Computed values

transition state of the gas-phase oxidative addition IrCp + HI → IrHCpI, triplet pathway by ωB97X-D3(BJ) -> I-H distance (breaking bond) 1.65 Å, Mayer bond order of the scissile iodine–hydrogen bond 0.88, forming Ir–I bond length 2.59 Å, MBO of the forming Ir–I bond 0.64, forming Ir–H bond length 2.52 Å, MBO of the forming Ir–H bond 0.10